First-principles data

## Ge3SiO8 (space group R-3), +1.6% uniaxial strain along [1-100], other dimensions held
PBEsol results
computed direct gap Eg,dir: 1.385 eV

## double perovskite Ba2ScNbO6
HSE06 results
computed direct gap Eg,dir: 4.235 eV

## defect chalcopyrite cadmium gallium telluride, +0.75% [001] uniaxial strain
HSE06@PBE results
computed direct gap Eg,dir: 1.652 eV

## lithium indate (space group #166)
PBE+D3 results
computed direct gap Eg,dir: 2.338 eV

## ScSbO3 (space group R-3)
GW (G₀W₀@PBE) results
computed direct gap Eg,dir: 4.262 eV

## Cd3 Mg1 S2 Se2 (space group #156)
SCAN results
computed direct gap Eg,dir: 1.360 eV

## FeSi-type osmium monosilicide (space group #198), +1% isotropic strain within the (111) plane
B3LYP results
computed direct gap Eg,dir: 1.596 eV
experimental value: unstrained OsSi (cubic FeSi type, P213): band gap = 0.34 eV (300 K)

## gallium orthotantalate (space group #1)
PBE results
computed direct gap Eg,dir: 4.104 eV

## lanthanum silver oxysulfide (space group #119), using the YAgOS cell parameters
PBE results
computed direct gap Eg,dir: 1.221 eV

## WMoS3Te (space group P3m1), +3% biaxial strain in the (0001) plane
PBE+D3(BJ) results
remark: doubtful: the gap is so narrow that the bands may be crossed or inverted
computed direct gap Eg,dir: 0.849 eV

## hafnium germanate (space group #115)
GW (G₀W₀@PBE) results
computed direct gap Eg,dir: 2.060 eV

## ordered Sn0.5Si0.5O2 (space group #22), -1% isotropic strain within the (001) plane
PBE results
computed direct gap Eg,dir: 2.470 eV